Calculated properties

FrLaO2 (P63/mmc, no. 194)
functional: DFT (PBEsol)
average volume per atom: 21.2 A^3/atom

CdCu2S2Se2Sn (C2, no. 5), under biaxial strain of +0.75% in the (001) plane
functional: DFT (PBEsol)
average volume per atom: 22.4 A^3/atom